DFT results

DD-PBE0 on HSE06 geometries gives W on the Hf site complexed with the O vacancy in monoclinic HfO₂ (charge -2, spin 1, on the O site with 3 Hf at a mean 2.08 Å, about C1 symmetry, nucleus: Hf with 7 O at 2.04 to 2.25 Å, 3.83 Å from the atom with the most spin) (remark: the ground state is unsure) a net unpaired spin inside the atomic Voronoi polyhedron of 0.005 electrons.

DD-PBE0 on HSE06 geometries predicts that vanadium on the Si site complexed with the C vacancy in 4H-SiC (4H polytype, charge -2, spin 1/2, on the hexagonal site of C and the quasi-cubic site of Si, about Cs symmetry, nucleus: Si with 4 C at 1.85 to 1.90 Å, 2.99 Å from the atom with the most spin, mean of 2 alike) has a net unpaired spin inside the atomic Voronoi polyhedron of 0.005 electrons.

DD-PBE0 on HSE06 geometries gives Cl on the O site complexed with Sc on the Zr site in monoclinic ZrO₂ (space group No. 14) (charge +1, spin 1/2, on the O site with 3 Zr at a mean 2.09 Å, about C1 symmetry, nucleus: Cl with 3 O at 2.40 to 2.73 Å, 1 Sc at 2.41 Å and 3 Zr at 2.54 to 3.09 Å, part of the defect, 2.4 Å from the atom with the most spin) (remark: this charge is never the stable one) a net unpaired spin inside the atomic Voronoi polyhedron of 0.125 electrons.

r²SCAN on HSE06 geometries gives Se on a lattice site complexed with Se on a lattice site in Si (charge +1, spin 1/2, about D3d symmetry, nucleus: Si with 3 Si at 2.32 to 2.35 Å and 1 Se at 2.40 Å, with the most spin, mean of 6 alike) (remark: probably depends on the cell's size; sensitive to the k-mesh) a net unpaired spin inside the atomic Voronoi polyhedron of 0.056 electrons.